- chalcopyrite AgAlSe₂ (I4̄2d), Cd-on-Ag substitution (Cd_{Ag}), 1/10 substitution: GGA-PBEsol substitution energy 0.6 eV
- HfPtSi (Pnma), Ge-on-Si substitution (Ge_{Si}), 1/8 substitution: optB88-vdW (remark: doubtful: it includes the strain energy of another functional's geometry) substitution energy 0.6 eV
- Li₅AlS₄ (P2₁/m), Ge-on-Al substitution (Ge_{Al}), 1/4 substitution: r2SCAN+D3(BJ)-ATM substitution energy 3.6 eV
- SrTaNO2 (I4cm), Y substituting for Sr, 1 in 8: HSE (remark: doubtful: it includes the strain energy of another functional's geometry) substitution energy 0.2 eV
- Ga₂Al₅P₇ (R3m), Si-on-P substitution (Si_{P}) (site 5 of 7), 1/21 substitution: r²SCAN substitution energy 3.0 eV
- Ba2YSnO6 (Fm-3m), S substituting for O, 1 in 18: HSE substitution energy -1.0 eV
- NbTi₂SiC₄ (P3m1), B-on-C substitution (B_{C}) (next to 3 Si and 1 Ti), 1/16 substitution: GGA-PBEsol substitution energy 0.9 eV
- L12 AuCu3 (Pm-3m), Li substituting for Cu, 1 in 24: MACE-MPA-0 (machine-learned potential) substitution energy -0.7 eV
- MgCd₅Se₆ (R3), As-on-Se substitution (As_{Se}) (site 2 of 4), 1/12 substitution: HSE (remark: doubtful: it includes the strain energy of another functional's geometry) substitution energy 2.5 eV
- AlB2-type CrB₂ (P6/mmm), Ti-on-Cr substitution (Ti_{Cr}), 1/8 substitution: r2SCAN+rVV10 (remark: doubtful: it includes the strain energy of another functional's geometry) substitution energy -2.3 eV
- Hf₂Ge (I4/mcm), Na-on-Hf substitution (Na_{Hf}), 1/16 substitution: r²SCAN substitution energy 3.3 eV
- NbPd2 (Immm), In substituting for Nb, 1 in 9: GGA-PBEsol substitution energy 0.6 eV
- zinc-blende CdS (F4̄3m), Pd-on-Cd substitution (Pd_{Cd}), 1/16 substitution: PET-OMat-S+D3(BJ) (machine-learned potential) substitution energy 2.4 eV
- vysotskite (PdS) (P4₂/m), N-on-S substitution (N_{S}), 1/16 substitution: MACE-MPA-0 (machine-learned potential) substitution energy 3.3 eV
- Ga₃Al₅P₈ (Amm2), Zn-on-Ga substitution (Zn_{Ga}) (site 2 of 2), 1/6 substitution: r2SCAN+D3(BJ)-ATM+SOC substitution energy 1.2 eV
- Pt₆AuSn (P4/mmm), Cu-on-Au substitution (Cu_{Au}), 1/4 substitution: MACE-MPA-0 (machine-learned potential) substitution energy -0.5 eV